Within harmonic transition-state theory on optB88-vdW//rev-vdW-DF2, the reaction Mo(PhEt)2* → Mo(cyclo[C(CHCH3)CHCHCHCHCH])(PhEt)* + H* on Mo(110) precovered with 9.1 NH per nm² (1.75 nm² cell, PhEt: ethylbenzene) (remark: the same calculation in rev-vdW-DF2 missed its lab check on clean surfaces' barriers; the layer rearranges into a higher form than its reference, and a lower one may exist; any barrier to entering the layer is left out; may be too fast, as any rise to the separated fragments isn't counted) is found to have a log₁₀ of the reaction probability per gas-surface collision at 300 °C, without blocking by the layer of -2.1.
the reaction Ru(acac)3* → Ru(acac)2* + acac* on Ru(0001) precovered with 3.8 NH per nm² (1.59 nm² cell, acac: acetylacetonate) was studied in harmonic transition-state theory on optB88-vdW//rev-vdW-DF2 (remark: the same calculation in rev-vdW-DF2 missed its lab check on clean surfaces' barriers; the barrier may be too high, as the path starts above the reactants' lowest state; any barrier to entering the layer is left out; DFT didn't follow the whole path; may be too fast, as any rise to the separated fragments isn't counted), where its log₁₀ of the reaction probability per gas-surface collision at 300 °C, without blocking by the layer equals 0.0.
Within harmonic transition-state theory on RPBE//rev-vdW-DF2, the reaction Ir(MeCp)(chd)* → Ir(cyclo[C(CH2)CHCHCHCH])(chd)* + H* on Ir(111) precovered with 7.4 O per nm² (1.61 nm² cell, chd: 1,3-cyclohexadiene) (remark: the barrier may be too high, as the path starts above the reactants' lowest state; any barrier to entering the layer is left out; may be too fast, as any rise to the separated fragments isn't counted) is found to have a log₁₀ of the reaction probability per gas-surface collision at 300 °C, without blocking by the layer of -20.2.
Within harmonic transition-state theory on rev-vdW-DF2, the reaction CpH* → (Cp)* + H* on Rh(111) precovered with 7.9 CO per nm² (cell cross-section 1.01 nm^2) (remark: this method missed its lab check on clean surfaces' barriers; any barrier to entering the layer is left out) is found to have a log₁₀ of the reaction probability per gas-surface collision at 300 °C, without blocking by the layer of 0.0.
the reaction Al(CH3)3* → Al(CH3)2* + CH3* on Al-terminated θ-CuAl2(001) precovered with 1.6 acac per nm² (1.83 nm² cell, acac: acetylacetonate) was studied in harmonic transition-state theory on RPBE//rev-vdW-DF2 (remark: may be too fast, as any rise to the separated fragments isn't counted), where its log₁₀ of the reaction probability per gas-surface collision at 300 °C, without blocking by the layer equals -10.0.